Calculated properties

crystal & case & functional & remark & result \\
\hline
OH-terminated amorphous SiO2 (4.1 OH nm⁻²) & surface O atom (bonded to Si, and to W of the adsorbate; 0.5 Å below the adsorbate-free surface's top heavy atom) beside reacted WF6 (split into F5W (on O) and F (on Si)), adsorption density 0.69 nm⁻² & r²SCAN ΔSCF on r²SCAN+rVV10 geometries & its lab check passed, but had no case like this; one small patch, and a learned potential made the glass; the surface is metastable, as it has a lower form; other products may be lower & binding energy Eb of the oxygen 1s level with respect to the vacuum level of the surface without adsorbates (calibrated to one measured line) 538.70 eV; O 1s binding energy shift relative to the substrate peak 0.50 eV; ΔBE_initial(O 1s) vs. substrate peak 1.13 eV; final-state term of ΔEB(O 1s) relative to the substrate peak -0.63 eV \\
OH-terminated amorphous InGaZnO4 (6.9 OH nm⁻²) & surface O atom (bonded to 2 H and In; donating an H bond to Cl, donating an H bond to O; 0.3 Å above the adsorbate-free surface's top heavy atom) beside intact adsorbed HfCl4, adsorption density 0.86 nm⁻² & PBEsol ΔSCF on r²SCAN+rVV10 geometries & its lab check passed, but had no case like this; one small patch, and a learned potential made the glass; the surface is metastable, as it has a lower form; a bond of the surface opens & binding energy Eb of the oxygen 1s level with respect to the vacuum level of the surface without adsorbates (calibrated to one measured line) 537.63 eV; O 1s binding energy shift relative to the substrate peak 2.98 eV \\
amorphous Al2O3 with 7.2 OH per nm² & surface O atom (bonded to Al, and to N of the adsorbate; 0.6 Å below the adsorbate-free surface's top heavy atom) beside reacted NH (turned into NH2 (with H from the slab, on O)), coverage 0.90 per nm² & PBEsol ΔSCF on r²SCAN+rVV10 geometries & one small patch, and a learned potential made the glass; the surface is metastable, as it has a lower form; other products may be lower & binding energy Eb of the oxygen 1s level with respect to the vacuum level of the surface without adsorbates (calibrated to one measured line) 537.01 eV; O 1s binding energy shift relative to the substrate peak 0.96 eV \\
Si(100)-2×1 surface saturated with H–Si–Si–OH dimers, all oriented the same way within a row & surface O atom (bonded to H and Si, and to Al of the adsorbate; donating an H bond to O; level with the adsorbate-free surface's top heavy atom) beside intact adsorbed AlMe3, adsorption density 0.85 nm⁻² & PBEsol ΔSCF on r²SCAN+rVV10 geometries & its lab check passed, but had no case like this; at best metastable, as a reacted form is lower & binding energy Eb of the oxygen 1s level with respect to the vacuum level of the surface without adsorbates (calibrated to one measured line) 537.27 eV \\
bare, unpassivated (101) surface of the anatase polymorph of TiO2 & O atom (in Cl3MoO; bonded to Mo, and to Ti of the surface) of reacted MoOCl4 (split into Cl3MoO (on O and Ti) and Cl (on Ti)), adsorption density 0.86 nm⁻² & HSE06 ΔSCF on r²SCAN+rVV10 geometries & its lab check passed, but had no case like this; other products may be lower & binding energy Eb of the oxygen 1s level with respect to the vacuum level of the surface without adsorbates (calibrated to one measured line) 537.35 eV; O 1s binding energy shift relative to the substrate peak 1.70 eV \\
hydroxylated (001) surface of monoclinic ZrO2 with 7.5 bridging OH groups per nm² & surface O atom (bonded to 3 Zr; 1.8 Å below the surface's top heavy atom; one of 4 alike) & PBEsol ΔSCF on r²SCAN+rVV10 geometries & its lab check passed, but had no case like this & O 1s XPS binding energy on the vacuum scale with single-line experimental calibration 535.05 eV; O 1s binding energy shift relative to the substrate peak -0.08 eV \\
(2×2)-O_hcp/Ru(0001) at θ_O = 0.25 & surface O atom (bonded to 3 Ru, and to Mo of the adsorbate; level with the adsorbate-free surface's top heavy atom) beside intact adsorbed MoCl5, adsorption density 0.99 nm⁻² & r²SCAN ΔSCF on r²SCAN+rVV10 geometries & its lab check passed, but had no case like this; at best metastable, as a reacted form is lower & O 1s core-level binding energy relative to EF (calibrated against one experimental peak) 530.78 eV \\
clean RuAl(110) & O atom (in C10H9Co2O4; bonded to C, and to Ru of the surface) of reacted dicobalt hexacarbonyl tert-butylacetylene (split into C10H9Co2O4 (on Al and Ru), 2 × CO (on Ru) and H (on Ru)), adsorption density 1.00 nm⁻² & RPBE ΔSCF on r²SCAN+rVV10 geometries & its lab check passed, but had no case like this; other products may be lower & O 1s core-level binding energy relative to EF (calibrated against one experimental peak) 530.93 eV \\
amorphous HfO2 between W(110) electrodes & O atom (bonded to 4 Hf at 2.18 to 2.25 Å; 4.1 Å into the amorphous HfO2 from the electrode's outer plane) in a stack & r²SCAN ΔSCF & atoms' shifts narrowly missed their lab check; one small model of the interface; the stack has a lower, rebuilt form; the oxide's binding energies are probably too high & O 1s core-level binding energy referenced to EF and calibrated against one experimental peak 530.92 eV \\
Ge(100)-2×1 surface saturated with H–Ge–Ge–OH dimers, all oriented the same way within a row & surface O atom (bonded to Ge, and to Si of the adsorbate; level with the adsorbate-free surface's top heavy atom) beside the adsorbed product of the step O-H* + SiMe3(NMe2) → O-SiMe3* + HNMe2, adsorption density 0.78 nm⁻² & r²SCAN ΔSCF on r²SCAN+rVV10 geometries & its lab check passed, but had no case like this; the product may have lower forms & binding energy Eb of the oxygen 1s level with respect to the vacuum level of the surface without adsorbates (calibrated to one measured line) 535.29 eV \\
amorphous HfO2 with 6.7 OH per nm² & O atom (bonded to H and O, and to Hf of the surface; donating an H bond to O) of intact adsorbed H2O2, coverage 0.84 per nm² & PBEsol ΔSCF on r²SCAN+rVV10 geometries & its lab check passed, but had no case like this; one small patch, and a learned potential made the glass; less sure, as electrons probably drifted into a level that the hole pulls down & binding energy Eb of the oxygen 1s level with respect to the vacuum level of the surface without adsorbates (calibrated to one measured line) 538.23 eV; O 1s binding energy shift relative to the substrate peak 3.72 eV \\
gaseous bis(acetylacetonato)nickel (Ni(acac)2) & O atom (bonded to C and Ni; one of 4 alike), isolated molecule & HSE06 ΔSCF on r²SCAN+rVV10 geometries & its lab check passed, but lacked some of these elements & O 1s XPS binding energy on the vacuum scale with single-line experimental calibration 537.03 eV; ΔBE(O 1s) vs. gas-phase H2O (reference O bonded to 2 H) -2.87 eV \\
amorphous SiO2 between W(110) electrodes with 1.8 more O per nm² & O atom (bonded to 1 Si at 1.65 Å and 3 W at 2.17 to 2.25 Å; 1.4 Å outside the electrode's outer plane) in a stack & r²SCAN ΔSCF & atoms' shifts narrowly missed their lab check; one small model of the interface; the stack has a lower, rebuilt form; the oxide's binding energies are probably too high & O 1s core-level binding energy referenced to EF and calibrated against one experimental peak 532.32 eV \\
bare TiN(100) & O atom (bonded to Ti of the surface) of adsorbed atomic O, coverage 0.86 per nm² & RPBE ΔSCF on r²SCAN+rVV10 geometries & its lab check passed, but had no case like this; a bond of the surface opens & O 1s core-level binding energy relative to EF (calibrated against one experimental peak) 528.99 eV \\
clean Mo(110) & O atom (bonded to C; one of 3 alike) of intact adsorbed W(CO)6, adsorption density 0.89 nm⁻² & PBEsol ΔSCF on r²SCAN+rVV10 geometries & its lab check passed, but had no case like this; partly dissociated, with a bond stretched by over 18%; a charge-transfer final state, so the main line may lie higher & O 1s core-level binding energy relative to EF (calibrated against one experimental peak) 532.62 eV \\
GaN(10-10) with coadsorbed NH2 and H, one on each first-layer Ga and N atom, respectively & O atom (in ClMoO2; bonded to Mo; accepting an H bond from N) of the adsorbed product of the step N-H* + MoO2Cl2 → N-MoO2Cl* + HCl, adsorption density 1.01 nm⁻² & HSE06 ΔSCF on r²SCAN+rVV10 geometries & its lab check passed, but had no case like this; the product may have lower forms & binding energy Eb of the oxygen 1s level with respect to the vacuum level of the surface without adsorbates (calibrated to one measured line) 534.31 eV \\